Computed values

With RPBE + harmonic transition-state theory on rescaled rev-vdW-DF2 geometries and vibrations, we obtain for inward migration of N at the Si-terminated t-MoSi₂(112) surface (the most weakly bound atom of an adsorbed layer of 4.8 N atoms/nm² (4 per cell), with the others left on the surface, from its most stable site on the surface to that up to 2.15 Å deep) (remark: not checked against measurements) a log10 of the rate constant in s⁻¹ (200 °C) of -9.0, a log10 of the rate constant in s⁻¹ (300 °C) of -5.2 and a log10 of the rate constant in s⁻¹ (400 °C) of -2.4. Calculations on O diffusion into the Ru(0001) surface (the most weakly bound atom of an adsorbed layer of 5.2 O atoms/nm² (3 per cell), with the others left on the surface, from its most stable site on the surface to that up to 2.15 Å deep) with rev-vdW-DF2 + harmonic transition-state theory (remark: not checked against measurements) yield a log10 of the rate constant in s⁻¹ (200 °C) of -28.7, a log10 of the rate constant in s⁻¹ (300 °C) of -21.4 and a log10 of the rate constant in s⁻¹ (400 °C) of -16.3. Calculations on the reaction Si-Si + HCl → Si-Cl + H-Si of one molecule with one Si-Si bond in amorphous hydrogenated silicon carbide (a-SiC:H) containing 42 at.% hydrogen (Si₄₀C₄₄H₆₀ model) (at one 2.39 Å bond picked as typical, with the attacked Si bonded to 1 H, 2 C and 1 Si, and the leaving Si to 2 C and 2 Si at angles of 95°, 115° and 130° to the bond) with transition-state theory on r²SCAN+rVV10 (remark: not checked against measurements; the glass is a bond-switching model; may be several orders of magnitude too high; the highest of 2 saddles; no tunnelling or back reaction) yield a log10 of the rate constant in s⁻¹ (once the molecule is beside the bond, 25 °C) of -18.6 and a log10 of the rate per bond in s⁻¹ (in equilibrium with the gas at 1 bar, 25 °C) of -33.3. With RPBE + harmonic transition-state theory on rescaled rev-vdW-DF2 geometries and vibrations, we obtain for H diffusion into the Al-terminated RuAl(100) surface (the most weakly bound atom of an adsorbed layer of 9.8 H atoms/nm² (7 per cell), with the others left on the surface, from its most stable site on the surface to that up to 2.15 Å deep, no tunneling) (remark: not checked against measurements) a log10 of the rate constant in s⁻¹ (200 °C) of 1.7, a log10 of the rate constant in s⁻¹ (300 °C) of 3.7 and a log10 of the rate constant in s⁻¹ (400 °C) of 5.0. With transition-state theory on r²SCAN+rVV10, we obtain for the reaction Ti-O + HF → Ti-F + H-O of one molecule with one Ti-O bond in amorphous phase of TiO₂ (at one 1.88 Å bond picked for a low transition state, with the attacked Ti bonded to 6 O, and the leaving O to 3 Ti at angles of 94° and 131° to the bond) (remark: not checked against measurements; a learned potential made the glass; the search is unsure in glasses with a metal; the attacked bond doesn't fully break; a higher saddle may lie on the way; no tunnelling or back reaction) a log10 of the rate constant in s⁻¹ (once the molecule is beside the bond, 400 °C) of 10.6, a log10 of the rate per bond in s⁻¹ (in equilibrium with the gas at 1 bar, 400 °C) of 6.3, a log10 of the rate constant in s⁻¹ (once the molecule is beside the bond, 900 °C) of 11.3 and a log10 of the rate per bond in s⁻¹ (in equilibrium with the gas at 1 bar, 900 °C) of 6.0. With transition-state theory on ωB97M(2)//PBE0-D3(BJ) with Lindemann falloff, we obtain for the gas-phase reaction Al(CH3CH(CH3)O)I2 → AlHI2 + CH3C(CH3)O (remark: the same calculation in ωB97M-V missed its lab check on main-group rates; the saddle lies below the separated products) a log10 of the rate constant in s⁻¹ (300 °C, in 100 Pa of N2) of 1.4. Calculations on O diffusion into the Ir(111) surface (1.7 O atoms/nm², from its most stable site on the surface to that up to 2.15 Å deep) with RPBE + harmonic transition-state theory on rescaled rev-vdW-DF2 geometries and vibrations yield a log10 of the rate constant in s⁻¹ (200 °C) of -19.5, a log10 of the rate constant in s⁻¹ (300 °C) of -13.9 and a log10 of the rate constant in s⁻¹ (400 °C) of -9.9. With rev-vdW-DF2 + harmonic transition-state theory, we obtain for outward diffusion of N at the Al-terminated θ-CuAl2(001) surface (the most weakly bound atom of an adsorbed layer of 5.5 N atoms/nm² (4 per cell), with the others left on the surface, from its most stable site 2.15 to 4.3 Å deep to that up to 2.15 Å deep) (remark: not checked against measurements) a log10 of the rate constant in s⁻¹ (200 °C) of 2.0, a log10 of the rate constant in s⁻¹ (300 °C) of 3.9 and a log10 of the rate constant in s⁻¹ (400 °C) of 5.3.